Simulation summary

monoclinic ZrO2 in P21/c, Nb at the Zr position complexed with F at the O position, charge 0, spin 1, on the O site with 3 Zr at a mean 2.09 Å, about C1 symmetry, nucleus: Zr with 7 O at 2.06 to 2.27 Å, 3.38 Å from the atom with the most spin by DD-PBE0 on HSE06 geometries (remark: hardly checked against measurements for such a metal; the isotropic part lacks core polarization) → b(⁹¹Zr) (axial hf coupling, A∥ = a + 2b) 0.24 MHz
HfZrO4 in Pc, Au at the Hf position, polar orthorhombic phase, Hf and Zr in alternate (001) planes, charge -2, spin 1/2, about C1 symmetry, nucleus: Zr with 7 O at 2.05 to 2.23 Å, 3.44 Å from the atom with the most spin by hybrid DFT (HSE06) (remark: hardly checked against measurements for such a metal; the isotropic part lacks core polarization) → b(⁹¹Zr) (axial hf coupling, A∥ = a + 2b) -0.26 MHz